Calculated properties

Co2SrO4 in No. 11
functional: DFT (r2SCAN)
atomic volume: 11.0 Å³ per atom

Y5AsS4 in No. 71
functional: DFT (r2SCAN)
atomic volume: 21.8 Å³ per atom